Simulation summary

PBEsol ΔSCF on r2SCAN+rVV10 geometries predicts that a surface O atom (bonded to H and Hf, and to Si of the adsorbate; 0.2 Å above the adsorbate-free surface's top heavy atom) beside intact adsorbed SiMe2Cl2 on surface-hydroxylated m-HfO2(-111) (2.3 OH_t and 2.3 OH_br per nm²) (surface coverage 0.76 nm⁻²) (remark: its lab check passed, but had no case like this; partly dissociated, with a bond stretched by over 18%; at best metastable, as a reacted form is lower) has an O 1s binding energy (referenced to the vacuum level of the adsorbate-free surface, calibrated to one measured line) of 537.93 eV and an O 1s core-level shift with respect to the substrate line of 2.58 eV. HSE06 ΔSCF on r2SCAN+rVV10 geometries predicts that a surface O atom (bonded to H and Zn; accepting an H bond from O; 0.6 Å above the adsorbate-free surface's top heavy atom) beside the adsorbed product of the step OH* + H2O2 → OOH* + H2O on hydroxylated wurtzite ZnO(0001) (5.6 bridging OH/nm²) (surface coverage 0.92 nm⁻²) (remark: the slab has an unscreened polarization field; the slab's own field lowers the top's lines by roughly 0.2 eV against the substrate's; the product may have lower forms) has an O 1s binding energy (referenced to the vacuum level of the adsorbate-free surface, calibrated to one measured line) of 534.18 eV and an O 1s core-level shift with respect to the substrate line of 1.06 eV.